When InGaS2 [R3m] (-0.5% uniaxial strain along [0001]) is calculated with r2SCAN+D3(BJ), the theoretical lowest direct bandgap is 1.502 eV.
We ran HSE06 hybrid DFT on K5CuSbAs [R3m] and found that its theoretical lowest direct bandgap is 1.427 eV.